First-principles data

[r²SCAN+rVV10] melt-quenched amorphous Hf0.88Al0.12O0.776N0.776 (remark: a learned potential made the glass): density ρ = 9.488 g/cm3, elastic modulus (E) = 171 GPa, average cation coordination number = 5.65, mean bond length ⟨d⟩ = 2.106 Å, formation energy relative to the pure elements = -2.64 eV/atom
[r²SCAN+rVV10] amorphous C35B30N24Si11 at 2.765 g/cm³ (remark: a learned potential made the glass): elastic modulus (E) = 312 GPa, mean coordination = 3.48, mean bond length ⟨d⟩ = 1.595 Å, formation energy relative to the pure elements = -0.181 eV/atom, P = 5.0 GPa
[r²SCAN+rVV10] melt-quenched amorphous 58.8ZrO2-17.6Bi2O3-23.5TeO2 (mol%) (remark: a learned potential made the glass): density ρ = 6.055 g/cm3, elastic modulus (E) = 67.6 GPa, average cation coordination number = 5.49, mean bond length ⟨d⟩ = 2.138 Å, formation energy relative to the pure elements = -2.48 eV/atom
[r²SCAN+rVV10] melt-quenched amorphous Ge18Se48Te34 (remark: a learned potential made the glass): density ρ = 4.730 g/cm3, elastic modulus (E) = 15.6 GPa, mean coordination = 2.39, mean bond length ⟨d⟩ = 2.508 Å, formation energy relative to the pure elements = -0.0543 eV/atom
[r²SCAN+rVV10] melt-quenched amorphous Si0.65B0.35O0.562N0.842 (remark: a learned potential made the glass): density ρ = 2.559 g/cm3, elastic modulus (E) = 154 GPa, average cation coordination number = 3.61, mean bond length ⟨d⟩ = 1.622 Å, formation energy relative to the pure elements = -1.65 eV/atom
[DFT (r2SCAN)] amorphous Ti58Ca24Si12W6 (remark: a learned potential made the glass): density ρ = 3.912 g/cm3, mean coordination = 11.8, mean bond length ⟨d⟩ = 3.077 Å, formation energy relative to the pure elements = 0.0403 eV/atom
[r²SCAN with HSE06's shift] amorphous Sb41S40Te19 (remark: a learned potential made the glass): n at 1550 nm = 3.532
[r²SCAN+rVV10] melt-quenched amorphous Ge25Se48Te27 (remark: a learned potential made the glass): density ρ = 4.559 g/cm3, elastic modulus (E) = 14.9 GPa, mean coordination = 2.54, mean bond length ⟨d⟩ = 2.476 Å, formation energy relative to the pure elements = -0.105 eV/atom
[r²SCAN with HSE06's shift] amorphous As5Se75Te20 (remark: a learned potential made the glass): n at 1550 nm = 3.211
[r²SCAN with HSE06's shift] melt-quenched amorphous Si0.91Al0.09O0.434N1.014 (remark: a learned potential made the glass): calculated optical band gap (Tauc) = 4.85 eV, n at 633 nm = 1.900
[r²SCAN+rVV10] amorphous Ta14Ti11Nb7Te68 oxide (remark: a learned potential made the glass): density ρ = 5.556 g/cm3, elastic modulus (E) = 55.4 GPa, average cation coordination number = 4.55, mean bond length ⟨d⟩ = 1.953 Å, formation energy relative to the pure elements = -1.78 eV/atom
[r²SCAN+rVV10] melt-quenched amorphous 83.7SiO2-10.5Y2O3-5.8Al2O3 (mol%) (remark: a learned potential made the glass): density ρ = 2.851 g/cm3, elastic modulus (E) = 76.0 GPa, average cation coordination number = 4.37, mean bond length ⟨d⟩ = 1.808 Å, formation energy relative to the pure elements = -3.13 eV/atom
[DFT (r2SCAN)] amorphous Ti71Pb20Nb9 oxide (remark: a learned potential made the glass): static relative permittivity εr = 31.7
[r²SCAN+rVV10] amorphous Ge14S50Se36 (remark: a learned potential made the glass): density ρ = 3.175 g/cm3, elastic modulus (E) = 12.4 GPa, mean coordination = 2.28, mean bond length ⟨d⟩ = 2.244 Å, formation energy relative to the pure elements = -0.0458 eV/atom
[r²SCAN with HSE06's shift] melt-quenched amorphous 35SnO2-30GeO2-20WO3-15ZnO (mol%) (remark: a learned potential made the glass): calculated optical band gap (Tauc) = 3.75 eV, n at 633 nm = 1.922
[r²SCAN with HSE06's shift] amorphous Ge25Se55Te20 (remark: a learned potential made the glass; this method failed a lab check: Tauc gap, between like materials): calculated optical band gap (Tauc) = 1.34 eV
[r²SCAN with HSE06's shift] melt-quenched amorphous Sb50As17Se33 (remark: a learned potential made the glass): n at 1550 nm = 4.690
[r²SCAN+rVV10] melt-quenched amorphous 64.6SiO2-29.6MgO-5.8Al2O3 (mol%) (remark: a learned potential made the glass): density ρ = 2.609 g/cm3, elastic modulus (E) = 86.6 GPa, average cation coordination number = 4.25, mean bond length ⟨d⟩ = 1.772 Å, formation energy relative to the pure elements = -2.99 eV/atom
[r²SCAN+rVV10] amorphous C60B18N17Si5 at 3.048 g/cm³ (remark: a learned potential made the glass): elastic modulus (E) = 486 GPa, mean coordination = 3.62, mean bond length ⟨d⟩ = 1.553 Å, formation energy relative to the pure elements = 0.179 eV/atom, P = 11 GPa
[r²SCAN with HSE06's shift] melt-quenched amorphous Ge35S50Te15 (remark: a learned potential made the glass): n at 1550 nm = 2.512
[DFT (r2SCAN)] a-Fe72B20C8 (remark: a learned potential made the glass): density ρ = 7.187 g/cm3, mean coordination = 11.7, mean bond length ⟨d⟩ = 2.421 Å, formation energy relative to the pure elements = 0.0760 eV/atom
[hybrid DFT (HSE06)] amorphous As24Ge11.5Si10Se54.5 (remark: a learned potential made the glass): calculated gap without tail states = 2.28 eV
[r²SCAN+D3] amorphous Sb14Si14S72 (remark: a learned potential made the glass): energy of formation (E_form) = -0.324 eV/atom
[DFT (r2SCAN)] amorphous Fe63B15Nb14Cu8 (remark: a learned potential made the glass): density ρ = 7.735 g/cm3, mean coordination = 12.2, mean bond length ⟨d⟩ = 2.551 Å, formation energy relative to the pure elements = 0.0749 eV/atom